Co2P2O7 (space group P21/c), (010) surface, 4.8 Å film by DFT (PBEsol) (remark: not the ground state) -> maximum local spin moment 2.488 μ_B
Nb₂Mo₂S₃Se₅ (space group Cm), P_Se center (site 1 of 5), substituted fraction x = 1/15 by r²SCAN+D3(BJ) -> substitutional energy 1.45 eV
wurtzite-stannite CZGeS, Cl_S center (site 1 of 3), substituted fraction x = 1/16 by HSE06 hybrid DFT (remark: doubtful: it includes the strain energy of another functional's geometry) -> substitutional energy 0.78 eV
ZrNi₄Ag (space group F4̄3m), V_Ag× center, pure-element reservoirs, 24-atom supercell by PET-OMat-S (machine-learned potential) -> formation energy E_f 1.69 eV
Ca₄MnHgO₆ (space group C2/m) by DFT-LDA -> formation energy from the elements -2.67 eV/atom
Rb2HgGeSe4 (space group I-4), (100) surface, 15.5 Å film by DFT-LDA -> valence band maximum below the vacuum level 5.40 eV
CoNiCuAl₂ (space group P3m1) by r2SCAN meta-GGA -> DOS near E_F (about ±0.2 eV) 0.534 states/eV per atom
Pd₇Cu₄Ga (101̄0) (space group P3̄m1), film thickness 7.3 Å by GAM -> computed bandgap energy 0.00 eV
AgAlSiTeSe₃ (space group P1) by HSE06 hybrid DFT -> computed bandgap energy 2.74 eV
Sr₄N₂BrI (space group R3̄m), V_Sr× center (site 1 of 2), 32-atom supercell by r2SCAN meta-GGA -> average displacement of first-nearest-neighbor atoms away from the defect site 0.236 Å, maximum change in position of a host atom 0.238 Å
MgMo₂Si₂ (space group P4/mbm) by HSE06 hybrid DFT -> DOS near E_F (about ±0.4 eV) 0.081 states/eV per atom
RbK₃Au₂P₂ (space group Pm), Rb_Au× center, pure-element reservoirs, 32-atom supercell by DFT (PBEsol) -> formation energy E_f 2.15 eV
La₂AgCu (100) (space group Pmn2₁), film thickness 9.4 Å by r2SCAN meta-GGA -> average nearest-neighbor distance ⟨d_NN⟩ 2.911 Å, slab thickness between the outermost nuclei 7.134 Å, closest atom–atom distance 2.736 Å
CrCu8 (space group I4/mmm) by DFT (PBEsol) -> DOS near E_F (about ±0.2 eV) 0.412 states/eV per atom, near-E_F spin polarization 0.86 %, Hill shear modulus 56.37 GPa, VRH-averaged elastic modulus E 151.2 GPa, elastic stiffness coefficient c11 258.8 GPa, elastic stiffness coefficient c12 77.44 GPa
IrAsTe (010) (space group Pca2₁), film thickness 6.2 Å by HSE06 hybrid DFT -> surface formation energy 0.90 J/m²
Tl₂PbZrS₄ (space group C2/c), Liᵢ× center, pure-element reservoirs, 32-atom supercell by r2SCAN meta-GGA -> formation energy E_f 0.12 eV
trirutile nickel tantalate, As_Ni center, substituted fraction x = 1/4 by r2SCAN meta-GGA -> unit cell dimension a 4.761 Å, c-axis lattice parameter 9.173 Å, mean distance between the dopant and its 6 nearest neighbours 2.155 Å, relative variation of the volume per atom 2.405 %
MnCo₄ (110) (space group I4/m), film thickness 11.6 Å by HSE06 hybrid DFT -> DOS near E_F (about ±0.2 eV) 0.255 states/eV per atom, near-E_F spin polarization -24.70 %, maximum local spin moment 3.900 μ_B
ScZr₅Rh₆ (010) (space group Cmmm), film thickness 13.8 Å by HSEsol -> DOS near E_F (about ±0.2 eV) 0.470 states/eV per atom
RbScFeCl₆ (space group P312), Rbᵢ× center, pure-element reservoirs, 27-atom supercell by PET-OMat-S (machine-learned potential) -> formation energy E_f -1.38 eV
Nb₁₀Si₆C (space group P3̄1m), Nbᵢ× center, pure-element reservoirs, 34-atom supercell by optB88-vdW (remark: doubtful: it includes the strain energy of another functional's geometry) -> formation energy E_f 5.08 eV
AgAlO2 (space group Pna21), Au substituting for Ag, 1 in 8 by r²SCANh -> computed widest band gap in the vicinity of the Fermi level 2.185 eV, computed E_gap (HOMO-LUMO) 2.185 eV [measured: undoped AgAlO2 (orthorhombic β, Pna21): band gap = 2.95 eV]
HfTaGaC (101̄0) (space group P3̄m1), film thickness 13.7 Å by DFT (PBEsol) -> work function 4.05 eV
YBiO2Se (space group Cmcm) by SevenNet-l3i5 (machine-learned potential) -> Hill shear modulus 20.51 GPa, VRH-averaged elastic modulus E 56.54 GPa, max. Γ phonon freq. (computed cell) 515.1 cm⁻¹, Bi₂O₂Se–Y₂O₂Se mixing energy (I4/mmm endmembers as reference) 11.99 meV/atom, Poisson's ratio (Voigt–Reuss–Hill average) 0.379, v_L (polycrystal) 3.809 km s⁻¹
BaCa₆ (101̄0) (space group R3̄), film thickness 14.2 Å by optPBE-vdW (remark: doubtful: it includes the strain energy of another functional's geometry) -> surface formation energy 0.51 J/m²
RbLiZnO₂ (space group I4̄m2), Cd_Li center, substituted fraction x = 1/5 by DFT (PBEsol) -> substitutional energy 4.07 eV
Bi₃O₄Br (space group P4/mmm), V_Bi× center (8-fold site), pure-element reservoirs, 32-atom supercell by DFT-LDA (remark: doubtful: it includes the strain energy of another functional's geometry) -> formation energy E_f 7.26 eV
ScBi3O6 (space group P21/c) by optB86b-vdW -> computed widest band gap in the vicinity of the Fermi level 2.358 eV, computed E_gap (HOMO-LUMO) 2.358 eV
BiInF₆ (space group R3̄) by PET-MAD-S 1.6 (machine-learned potential) (remark: doubtful: it relaxed to a cell whose proportions differ from the given one's by over 8%) -> formation energy from the elements -2.67 eV/atom
β1-trinickel silicide, Mo_Si center, substituted fraction x = 1/8 by DFT (PBEsol) -> DOS near E_F (about ±0.4 eV) 0.589 states/eV per atom
TaMo4S10 (space group Cm), sheet, 2 layers by r²SCAN+D3(BJ) -> average nearest-neighbor distance ⟨d_NN⟩ 2.404 Å, separation of the outermost nuclei along the surface normal 9.184 Å, mean layer spacing 6.046 Å
Mg2GeO4 (space group Fd-3m), Cd substituting for Ge, 1 in 8 by r2SCAN meta-GGA -> computed widest band gap in the vicinity of the Fermi level 3.655 eV, computed E_gap (HOMO-LUMO) 0.000 eV [measured: Mg2GeO4 (spinel, Fd-3m): optical gap = 5.1 eV (film, spectroscopic ellipsometry)]